Simulation summary

In2S3 (monolayer, structure type α-In2Se3), in a form with sixfold metals and the middle anion moved towards a lower metal, on its own relaxed lattice by r²SCAN (remark: not checked against measurements) -> energy relative to the polar form -4.36 meV per 5-atom cell
an α-In2Se3-type monolayer of In2Se3, in a form with sixfold metals and the middle anion centred (AbCaB), on its own relaxed lattice by LDA (remark: not checked against measurements) -> energy relative to the polar form 9.45 meV per 5-atom cell